First-principles data

crystal	system	functional	remark	result
reaction Nb(CH3O)5(g) + 2 SiH3CH3(g) → NbSi2(s) + 5 HCHO(g) + 9/2 H2(g) + 2 CH4(g)	-	rev-vdW-DF2	this method missed its lab check, putting depositions too far uphill	ΔE_elec of reaction 6.64 eV; reaction free energy at 200 °C with each gas at 1 bar 0.62 eV; reaction free energy at 300 °C with each gas at 1 bar -0.43 eV; reaction free energy at 400 °C with each gas at 1 bar -1.48 eV
Mn at the Rh(111)/α-quartz SiO2(0001) coincidence interface with O-terminated SiO2	areal solute density 1/0.81 nm⁻², commensurate 13:4 surface cells, θ = 13.9°, ε(SiO2) = -1.5%, -1.5%	RPBE	the same calculation in r2SCAN missed its lab check; an idealized interface, with no sites tried inside the SiO2; the fracture surfaces are metastable; the bare oxygen-rich face may have a lower form	solute-induced change in the work of separation per solute atom in the Rice-Wang model, solute on the Rh side after fracture (negative = embrittling) 0.40 eV
ClF adsorbed on α-cristobalite SiO2(101) with 4.9 × 10¹⁴ single silanols per cm²	adsorbed without dissociation, 0.61/nm²	r2SCAN+rVV10	this method missed its lab check	E_ads (negative for stable adsorption) -0.55 eV
amorphous In-Ga-Zn-O (In:Ga:Zn = 3:1:2)	O atom (bonded to 1 In and 3 Zn at 1.91 to 2.22 Å), no defects, quench #6	HSE06 on r2SCAN geometries	such values missed their lab check; a learned potential made the glass	oxygen-17 quadrupolar coupling C_Q 4.43 MHz
MgO	vacancy–vacancy complex (v_Mg–v_O), charge +1, spin 1/2, about C4v symmetry, nucleus: O with 5 Mg at 2.02 to 2.06 Å, 3.07 Å from the atom with the most spin, mean of 4 alike	DFT-HSE06	-	¹⁷O principal hyperfine coupling constant (smallest in magnitude) 1.59 MHz; intermediate-magnitude principal value of the ¹⁷O hyperfine tensor 1.61 MHz; ¹⁷O A-tensor eigenvalue of largest magnitude -10.6 MHz; core correction A1c to the ¹⁷O Fermi-contact hyperfine coupling 3.22 MHz
a 2-atom Sn cluster on Cu(100)	lowest form found, unreacted with the surface	r2SCAN+rVV10	this method missed its lab check	−E_form per atom of the adsorbed cluster, relative to isolated adatoms (positive = stable) 0.07 eV; adatom detachment energy (one atom, final state an isolated adatom) 0.13 eV; per-atom atomisation energy of the adsorbed cluster into gas-phase atoms, leaving the clean slab 4.09 eV
amorphous InGaZnO4 of low density (4.75 g/cm³)	O atom (bonded to 1 Ga and 2 Zn; 2.73 Å from the defect) at interstitial H (charge -1; as H on metal; nearest metals Ga at 1.6 Å, In at 2.3 Å, Zn at 2.7 Å, Ga at 3.0 Å and Ga at 3.0 Å)	LAK on r2SCAN geometries	such values missed their lab check; a learned potential made the glass; usually not the lowest form at this charge; includes a lasting rearrangement of the glass	oxygen-17 quadrupolar coupling C_Q 3.78 MHz
AlH(CH3)2F(a) → AlH(CH3)2(a) + F(a) on RhAl(110)-Al/Rh	-	r2SCAN+rVV10//rev-vdW-DF2	this method puts whole depositions too far uphill; a pose with a barely broken bond is lower; a bond is so stretched that an adsorbate may be little more than its pieces	reaction energy with each species adsorbed separately 0.52 eV